* TiIr2Al (space group I4/mmm): PBEsol average DOS within approximately ±0.2 eV of the Fermi level 0.245 states/eV per atom, average electron speed at the Fermi level 6.979 10⁵ m/s, Voigt–Reuss–Hill shear modulus 127.5 GPa, Young's modulus E in the Hill approximation 327.1 GPa, elastic stiffness constant C11 390.1 GPa, elastic stiffness constant C12 195.6 GPa
* Nb2RuMo (space group C2/m): LDA average DOS within approximately ±0.2 eV of the Fermi level 0.724 states/eV per atom, average electron speed at the Fermi level 5.453 10⁵ m/s
* Sc2CuPd (space group Fm-3m): r2SCAN average DOS within approximately ±0.2 eV of the Fermi level 0.673 states/eV per atom, average electron speed at the Fermi level 5.423 10⁵ m/s, orientationally averaged unscreened plasma frequency 5.843 eV, directionally averaged resistivity–mean free path product 8.584 10⁻¹⁶ Ω m²
* Ta5Rh (space group P4/mmm), +1% biaxial strain in the (001) plane: SCAN+rVV10 average DOS within approximately ±0.2 eV of the Fermi level 0.746 states/eV per atom, elastic strain energy 3.048 meV atom⁻¹, avg. in-plane stress (+ = tension) 3.127 GPa
* PtGa (space group P63/mmc): PBEsol average DOS within approximately ±0.2 eV of the Fermi level 0.238 states/eV per atom, orientationally averaged unscreened plasma frequency 6.947 eV, Drude plasma frequency for light polarized in the basal plane 7.871 eV, Drude plasma energy ħω_p along the c axis 4.567 eV, directionally averaged resistivity–mean free path product 11.86 10⁻¹⁶ Ω m², basal-plane ρλ 9.279 10⁻¹⁶ Ω m²
* Ti2CuPd5 (space group I4/mmm), -3.6% biaxial strain in the (001) plane: LDA average DOS within approximately ±0.2 eV of the Fermi level 1.239 states/eV per atom, spin polarization P close to the Fermi level 21.57 %, maximum spin magnetic moment on a single atom 0.223 μB
* Nb5Mo3 (space group P4/mmm), at 6 GPa: r2SCAN+SOC average DOS within approximately ±0.2 eV of the Fermi level 0.712 states/eV per atom
* Ti5Ni3 (space group P4/mmm), on the lattice of Ti5Ir3: r2SCAN average DOS within approximately ±0.2 eV of the Fermi level 1.017 states/eV per atom
* L10 AuCu (space group P4/mmm), +1% uniaxial strain along [100]: r2SCAN+SOC average DOS within approximately ±0.2 eV of the Fermi level 0.281 states/eV per atom, average electron speed at the Fermi level 9.627 10⁵ m/s, uniaxial stress (tension positive) 0.906 GPa
* V2TiS5Te (space group P3m1): LDA average DOS within approximately ±0.2 eV of the Fermi level 0.737 states/eV per atom, spin polarization P close to the Fermi level -15.94 %, maximum spin magnetic moment on a single atom 0.602 μB
* AuAgIn2 (space group Pm): WC average DOS within approximately ±0.2 eV of the Fermi level 0.302 states/eV per atom, average electron speed at the Fermi level 10.72 10⁵ m/s
* CdMg2OTe2 (space group C222): PBEsol average DOS within approximately ±0.2 eV of the Fermi level 0.054 states/eV per atom
* MgLaCu2 (space group Fm-3m): TM average DOS within approximately ±0.2 eV of the Fermi level 0.824 states/eV per atom, average electron speed at the Fermi level 3.972 10⁵ m/s
* ScZnGaSi (space group Pmmm): WC+SOC average DOS within approximately ±0.2 eV of the Fermi level 0.394 states/eV per atom, average electron speed at the Fermi level 6.527 10⁵ m/s
* AuCuZnAl (space group P4mm): HISS+SOC average DOS within approximately ±0.2 eV of the Fermi level 0.187 states/eV per atom, average electron speed at the Fermi level 12.24 10⁵ m/s
* GaAl3NAs3 (space group R3m): PBEsol average DOS within approximately ±0.2 eV of the Fermi level 0.077 states/eV per atom